Computed values

According to LDA, CrCa2N3 (space group P-1) has an energy of formation of -1.37 eV per atom.